Computed values

ωB97M-V//PBE0-D3(BJ) predicts that the gas-phase reaction BH2(NiPr2) → BH + HNiPr2 (remark: not checked against measurements) has a reaction enthalpy at 298 K of 500.7 kJ/mol, a Gibbs energy of reaction at 298 K and 1 bar of 453 kJ/mol, a Gibbs energy of reaction at 500 K and 1 bar of 420 kJ/mol and a Gibbs energy of reaction at 700 K and 1 bar of 387 kJ/mol.
PBE0-D3(BJ) gives the gas-phase reaction AlHMe2 + NH3 → AlMe2(NH2) + H2 (remark: not checked against measurements) a reaction enthalpy at 298 K of -83.0 kJ/mol and a reaction entropy at 298 K and 1 bar of -34 J/(mol K).
r²SCAN-D4//PBE0-D3(BJ) predicts that the gas-phase reaction B(NEtMe)3 + HF → BF(NEtMe)2 + HNEtMe (remark: not checked against measurements) has a reaction enthalpy at 298 K of -69.2 kJ/mol.
PBE0-D3(BJ)//ωB97X-D3(BJ) gives the gas-phase reaction Si(CH3)3(N(CH3)2) + SiH(NH2)3 → SiH(CH3)3 + Si(NH2)3(N(CH3)2) (second reactant: a molecular model of a hydride on nitride; surface modeled: silicon nitride) (remark: not checked against measurements) a reaction enthalpy at 298 K of -15.0 kJ/mol.
ωB97M-V//ωB97X-D3(BJ) gives the gas-phase reaction H2O + SiH(NH2)3 → H2 + Si(OH)(NH2)3 (second reactant: a molecular model of a hydride on nitride; surface modeled: silicon nitride) (remark: not checked against measurements) a reaction enthalpy at 298 K of -108.7 kJ/mol, a Gibbs energy of reaction at 100 °C and 1 bar of -98.1 kJ/mol, a Gibbs energy of reaction at 200 °C and 1 bar of -95.8 kJ/mol, a Gibbs energy of reaction at 300 °C and 1 bar of -93.7 kJ/mol and a Gibbs energy of reaction at 400 °C and 1 bar of -92.0 kJ/mol.
PBE0-D3(BJ)//ωB97X-D3(BJ) gives the gas-phase reaction HfCpCl3 + Si(OOH)(OSiH3)3 → Hf(OOSi(OSiH3)3)CpCl2 + HCl (second reactant: a molecular model of a hydroperoxide; surface modeled: silica) (remark: not checked against measurements; the new group bends back onto the metal, which a surface may not allow) a reaction enthalpy at 298 K of -12.1 kJ/mol.
PW6B95-D3(BJ)//ωB97X-D3(BJ) predicts that the gas-phase protolysis CoCp2 + HI → CoCpI + CpH (remark: the same calculation in ωB97M-V missed its lab check on transition metals' reaction enthalpies) has a reaction enthalpy at 298 K of -14.6 kJ/mol.
ωB97M(2)//PBE0-D3(BJ) predicts that the gas-phase reaction Al(N(CH3)2)2F → Al(N(CH3)2)F + N(CH3)2 (remark: not checked against measurements) has a reaction enthalpy at 298 K of 383.4 kJ/mol.
rev-vdW-DF2//PBE0-D3(BJ) predicts that the gas-phase reaction Al(N(CH3)2)Br2 → AlBr2 + N(CH3)2 (remark: not checked against measurements) has a reaction enthalpy at 298 K of 353.9 kJ/mol.
CCSD(T)//PBE0-D3(BJ) predicts that the gas-phase reaction BMe2(OiPr) → BHMe2 + Me2CO (remark: not checked against measurements) has a reaction enthalpy at 298 K of 197.0 kJ/mol.
PBE0-D3(BJ) gives the gas-phase reaction cyclo[C(CHCH3)CHCHCHCH] → cyclo[C(CHCH2)CHCHCHCH] + H a reaction enthalpy at 298 K of 320.2 kJ/mol and a reaction entropy at 298 K and 1 bar of 114 J/(mol K).
RPBE//PBE0-D3(BJ) gives the gas-phase reaction HfCpCl3 → HfCpCl2 + Cl (remark: not checked against measurements) a reaction enthalpy at 298 K of 450.4 kJ/mol.
ωB97M-V//PBE0-D3(BJ) gives the gas-phase reaction CrCp2 + H2O → CrCp(OH) + CpH (remark: not checked against measurements; unsure, as CCSD(T) disagrees; a ground state's spin is unsure) a reaction enthalpy at 298 K of 92.2 kJ/mol, a Gibbs energy of reaction at 298 K and 1 bar of 76 kJ/mol, a Gibbs energy of reaction at 500 K and 1 bar of 65 kJ/mol and a Gibbs energy of reaction at 700 K and 1 bar of 54 kJ/mol.
r²SCAN-D4//ωB97X-D3(BJ) predicts that Co(CO)3 + CH3CH2I → Co(C2H5)I(CO)3 (gas phase, oxidative addition) (remark: the same calculation in ωB97M-V missed its lab check on transition metals' reaction enthalpies; the path may end in a higher isomer of the product) has a reaction enthalpy at 298 K of -88.7 kJ/mol.
PW6B95-D3(BJ)//ωB97X-D3(BJ) gives the gas-phase insertion pathway from SiCl(CH3)3 + SiCl2 to CH3Si(CH3)2SiCl3 a reaction enthalpy at 298 K of -130.4 kJ/mol.
PBE0-D3(BJ) predicts that the gas-phase reaction Al(MeCp)I2 → Al(MeCp)I + I (remark: not checked against measurements) has a reaction enthalpy at 298 K of 306.9 kJ/mol and a reaction entropy at 298 K and 1 bar of 134 J/(mol K).
ωB97M(2)//PBE0-D3(BJ) gives the gas-phase reaction BiF3 + NH3 → BiF2(NH2) + HF (remark: not checked against measurements) a reaction enthalpy at 298 K of 57.7 kJ/mol.
CCSD(T)//PBE0-D3(BJ) predicts that the gas-phase reaction WO2HI → WO2 + HI (remark: not checked against measurements) has a reaction enthalpy at 298 K of 352.5 kJ/mol.
ωB97M-V//ωB97X-D3(BJ) predicts that the gas-phase reaction MoO2Br2 + SiH3NHSiH3 → MoO2(N(SiH3)2)Br + HBr (second reactant: a molecular model of an imide bridge; surface modeled: silicon nitride) (remark: not checked against measurements) has a reaction enthalpy at 298 K of 28.6 kJ/mol, a Gibbs energy of reaction at 100 °C and 1 bar of 38.3 kJ/mol, a Gibbs energy of reaction at 200 °C and 1 bar of 41.1 kJ/mol, a Gibbs energy of reaction at 300 °C and 1 bar of 43.7 kJ/mol and a Gibbs energy of reaction at 400 °C and 1 bar of 46.2 kJ/mol.
ωB97M-V//PBE0-D3(BJ) in PySCF gives the gas-phase reaction ZrCl3(OiPr) → ZrCl3(OH) + propene (remark: not checked against measurements) a reaction enthalpy at 298 K of 79.6 kJ/mol.
PBE0-D3(BJ)//ωB97X-D3(BJ) gives the gas-phase abstraction reaction of TaF5 with CH3 to give TaF4 and CH3F (remark: the same calculation in ωB97M-V missed its lab check on transition metals' reaction enthalpies; strong spin-orbit coupling is left out) a reaction enthalpy at 298 K of 109.5 kJ/mol.
PBE0-D3(BJ)//ωB97X-D3(BJ) gives the gas-phase ligand exchange WO2Cl2 + BH3 → WH(O)2Cl + BH2Cl (remark: not checked against measurements) a reaction enthalpy at 298 K of 27.8 kJ/mol.
optB88-vdW//PBE0-D3(BJ) predicts that the gas-phase reaction Al(CH3CH(CH2)CH3)2(Me-amd) → Al(CH3NC(CH2)NCH3)(CH3CH(CH2)CH3) + CH3CH(CH3)CH3 (Me-amd: N,N'-dimethylacetamidinate) (remark: not checked against measurements) has a reaction enthalpy at 298 K of 128.8 kJ/mol.
r²SCAN-D4//ωB97X-D3(BJ) gives the gas-phase abstraction reaction of SiCl4 with SiH3 to give SiCl3 and SiH3Cl a reaction enthalpy at 298 K of -0.2 kJ/mol.
PBE0-D3(BJ)//ωB97X-D3(BJ) predicts that the gas-phase abstraction Ru(CH2CHCHCH2)(PhEt) + H → Ru(cyclo[C(CHCH3)CHCHCHCHCH])(CH2CHCHCH2) + H2 (PhEt: ethylbenzene) (remark: the same calculation in ωB97M-V missed its lab check on transition metals' reaction enthalpies) has a reaction enthalpy at 298 K of -57.4 kJ/mol.
ωB97M-V//PBE0-D3(BJ) gives the gas-phase reaction HfBr4 → HfBr3 + Br (remark: not checked against measurements) a reaction enthalpy at 298 K of 422.4 kJ/mol.
optB88-vdW//PBE0-D3(BJ) gives the gas-phase reaction SiH2F2 → SiHF + HF (remark: not checked against measurements) a reaction enthalpy at 298 K of 332.1 kJ/mol.
r²SCAN-D4//ωB97X-D3(BJ) gives the gas-phase silylation BBr3 + Si2H6 → BBr2SiH3 + SiH3Br (remark: not checked against measurements) a reaction enthalpy at 298 K of -4.7 kJ/mol.
optB88-vdW//PBE0-D3(BJ) gives the gas-phase reaction CH3NHCH2CH2N(CH3)CH3 → CH3N(CH3)CH2CH2NCH2 + H2 (remark: not checked against measurements) a reaction enthalpy at 298 K of 80.7 kJ/mol.
CCSD(T)//ωB97X-D3(BJ) gives the addition channel of the gas-phase OsO4 + Si2H6 reaction leading to OsO2(SiH3O)2 (remark: not checked against measurements) a reaction enthalpy at 298 K of -258.4 kJ/mol.
ωB97M-V//ωB97X-D3(BJ) predicts that the gas-phase insertion pathway from B(CH3)3 + SiH2 to CH3B(CH3)SiH2CH3 has a reaction enthalpy at 298 K of -187.1 kJ/mol, a Gibbs energy of reaction at 100 °C and 1 bar of -134.9 kJ/mol, a Gibbs energy of reaction at 200 °C and 1 bar of -121.2 kJ/mol, a Gibbs energy of reaction at 300 °C and 1 bar of -107.6 kJ/mol and a Gibbs energy of reaction at 400 °C and 1 bar of -94.3 kJ/mol.
ωB97M(2)//PBE0-D3(BJ) predicts that the gas-phase reaction AsH2(tBu) → As(tBu) + H2 (remark: not checked against measurements) has a reaction enthalpy at 298 K of 169.3 kJ/mol.